Computed values

Compound; Space group; Method; Density [g/cm³]; Energy above competing phases [meV/atom]; Cohesive energy [eV/atom]; States at Fermi level [per eV per atom]
Sc3Ga2; I4/mmm; DFT (r2SCAN); 4.58; 114; 4.08; 0.52